Calculated properties

| formula | system | functional | remark | thermodynamic threshold energy at 0 K [eV] |
|---|---|---|---|---|
| the gas-phase dissociative ionization e⁻ + CrO2H(OiPr) → Cr(O)H(OiPr) + O⁺ + 2 e⁻ | - | r2SCAN-D4//ωB97X-D3(BJ) | not checked against measurements; the double hybrid and the other functionals disagree | 19.07 |
| gas-phase dissociative electron attachment e⁻ + TaMeCl2 → TaMeCl⁻ + Cl | - | ωB97M-V//ωB97X-D3(BJ) | not checked against measurements; a ground state's spin is unsure | 3.83 |
| gas-phase dissociative electron attachment e⁻ + AlEtCl → AlCl⁻ + C2H5 | - | CCSD(T)//ωB97X-D3(BJ) | not checked against measurements | 1.06 |
| gas-phase dissociative electron attachment e⁻ + tBuNH2 → NHtBu + H⁻ | parent molecule: tert-butylamine | PBE0-D3(BJ)//ωB97X-D3(BJ) | not checked against measurements | 3.52 |
| gas-phase ion-pair formation e⁻ + Cu(nacnac)(CO) → Cu(CO)⁻ (as loosely held pieces) + nacnac⁺ (rearranged) + e⁻ | nacnac: N,N'-dimethyl-2,4-pentanediiminato | ωB97M-V//ωB97X-D3(BJ) | not checked against measurements; a ground state's spin is unsure | 7.97 |
| gas-phase dissociative ionization e⁻ + SnMe(NMe2)3 → SnMe(NMe2)2⁺ + NMe2 + 2 e⁻ | - | B2GP-PLYP-D3(BJ)//ωB97X-D3(BJ) | not checked against measurements | 8.53 |
| dissociative attachment process e + C2F3I → F + CFICF⁻ in the gas phase | parent molecule: trifluoroiodoethylene | r2SCAN-D4//ωB97X-D3(BJ) | not checked against measurements | 2.71 |
| the gas-phase dissociative electron attachment e⁻ + MnCl(CO) → Mn(CO)⁻ + Cl | - | ωB97M-V//ωB97X-D3(BJ) | not checked against measurements; spin-contaminated | 3.77 |